We ran DFT (r2SCAN) on a Zn atom (bonded to 4 O; 3.93 Å from the defect) at interstitial H (charge -1; as H on metal; nearest metals Ga at 1.6 Å, Zn at 2.9 Å, Ga at 3.2 Å, In at 3.2 Å and Ga at 3.3 Å) in non-crystalline InGaZnO4 (remark: such values missed their lab check; a learned potential made the glass; usually not the lowest form at this charge) and found that its ⁶⁷Zn quadrupolar coupling constant C_Q is 15.9 MHz and its EFG asymmetry parameter η is 0.49.